[GGA-PBEsol] trigonal Mg4O8SiSn (#156), v_Mg^0 defect (site 2 of 2), supercell size: 42 atoms: theoretical widest gap near the Fermi level = 2.788 eV, theoretical gap between filled and empty levels = 0.031 eV
[optPBE-vdW] Sr8SnPbO12 (R-3): energy of mixing from Sr4SnO6 and Sr4PbO6 in the R-3c structure = 0.579 meV/atom
[r²SCAN] tetragonal MgNiPt2 (#123), v_Ni^0 defect, supercell size: 32 atoms: density of states within about 0.4 eV of the Fermi level = 0.629 states/eV per atom, spin polarisation near the Fermi level = -37.76 %, largest spin moment on one atom = 0.967 μB
[HSEsol] PtPd5Cu6 (Cmmm): density of states within about 0.4 eV of the Fermi level = 0.543 states/eV per atom
[r²SCAN] tetragonal As4In5N (#82), Pb_In defect (next to 4 As), 1/20 substitution (remark: doubtful): substitution energy = 1.17 eV
[HSE] orthorhombic NNb3 (#62), (100)-oriented surface, film thickness 11.0 Å: theoretical band gap = 0.00 eV
[HSE] CsCl-type AlIr (remark: doubtful): density of states within about 0.4 eV of the Fermi level = 0.172 states/eV per atom
[AM05] SnSi7C2Ge6 (Imm2), neutral Si-on-Ge antisite (site 1 of 3), 32-atom cell: density of states within about 0.4 eV of the Fermi level = 0.186 states/eV per atom